Simulation summary

Crystal, Case, Method, Remark, Result
"substrate-free Hf₀.₅Zr₀.₅O₂ film with a thickness of 4 cation layers, cut parallel to the (100) plane of the polar Pca21 crystal", "c is the polar axis, cation planes alternate between Hf and Zr, equilibrium in-plane lattice, areas of the original cut, nothing adsorbed, face names follow the as-cut polarization", r2SCAN+rVV10, "this method missed its lab check; the film left that phase as it relaxed, and what it became depends on the search", interlayer relaxation between cation layers 1 and 2 relative to the bulk (numbered from the positive polar surface) -7.7 %; interlayer relaxation between cation layers 2 and 3 relative to the bulk (numbered from the positive polar surface) 9.6 %; interlayer relaxation between cation layers 3 and 4 relative to the bulk (numbered from the positive polar surface) -7.6 %
"substrate-free HfO₂ film with a thickness of 10 cation layers, cut parallel to the (111) plane of the polar Pca21 crystal", "polar direction c, 45 Å² surface cell with 1 H⁺ attached to the negative face and 1 OH⁻ to the positive face", r2SCAN+rVV10, not checked against measurements, interlayer relaxation between cation layers 1 and 2 relative to the bulk (numbered from the positive polar surface) 0.4 %; interlayer relaxation between cation layers 2 and 3 relative to the bulk (numbered from the positive polar surface) -0.2 %; interlayer relaxation between cation layers 3 and 4 relative to the bulk (numbered from the positive polar surface) 0.0 %; interlayer relaxation between cation layers 4 and 5 relative to the bulk (numbered from the positive polar surface) 0.0 %; interlayer relaxation between cation layers 5 and 6 relative to the bulk (numbered from the positive polar surface) 0.0 %; interlayer relaxation between cation layers 6 and 7 relative to the bulk (numbered from the positive polar surface) 0.0 %